Calculated properties

We ran r²SCAN on a Ca-on-Zn substitution in ZnInGaO4 [R3m, rhombohedral] (ordered model, neutral) and found that its Ca self-force constant along the softest principal axis is 12.1 eV/Å², its middle eigenvalue of the on-site force-constant matrix of Ca is 12.1 eV/Å² and its maximum principal value of the onsite force-constant tensor Φii of the calcium atom is 15.7 eV/Å².
When the band of the symmetric C-H stretch of CH2 bonded to two C (mixed with the symmetric C-H stretch of CH3 bonded to O; one mode per cell) at the reacting site after the step O-H* + Si(nPr)(OMe)3 → O-Si(nPr)(OMe)2* + MeOH on a-SiO2 with 4.1 surface OH sites per nm² (1.5 nm² cell) is calculated with rev-vdW-DF2 (remark: such values missed their lab check in r2SCAN+rVV10; one small patch, and a learned potential made the glass; the product may have lower forms), the harmonic wavenumber is 2929 cm⁻¹.
We ran PBEsol on Cl at the (11-22)[1-100] symmetric tilt grain boundary in hcp Ru (one solute atom per 0.95 nm²) (remark: only its sign in r2SCAN was checked against measurements) and found that its Rice-Wang strengthening energy per solute atom (positive = strengthening, negative = embrittling), solute left at its as-cleaved site is -4.53 eV.
When a Hf atom (in HfI3; bonded to 3 I, and to 3 O of the surface) of the adsorbed product of the step O-H* + HfI4 → O-HfI3* + HI on hydroxyl-covered monoclinic HfO2(-111) with OH densities of 2.3 nm⁻² (terminal) and 2.3 nm⁻² (bridging) (coverage 0.76 per nm²) is calculated with HSE06 ΔSCF on r2SCAN+rVV10 geometries (remark: not checked against measurements; the product may have lower forms; less sure for a transition metal in a compound), the XPS chemical shift of Hf 4f7/2 vs. Hf bonded to 4 I in HfI4(g) is -1.65 eV.